First-principles data

[r²SCAN] (32-52) twin boundary in WC-type WC: shortest C-C contact = 2.68 angstrom, smallest distance between an carbon atom and any tungsten atom = 2.04 angstrom, shortest W-W contact = 2.63 angstrom
[rev-vdW-DF2] rock salt TaC [Fm-3m, No. 225]: shortest C-C interatomic distance = 3.156 angstrom, closest C-Ta contact = 2.232 angstrom, shortest Ta-Ta interatomic distance = 3.156 angstrom
[r²SCAN] Σ3 (22-1)//(001) asymmetric [1-10] tilt grain boundary in cubic diamond C (remark: a lower structure may exist): minimum C-C separation = 1.43 angstrom
[r²SCAN] Σ5 (210)[001] symmetric tilt grain boundary in rock-salt TiC: shortest C-C contact = 1.46 angstrom, smallest distance between an carbon atom and any titanium atom = 1.99 angstrom, shortest Ti-Ti contact = 2.50 angstrom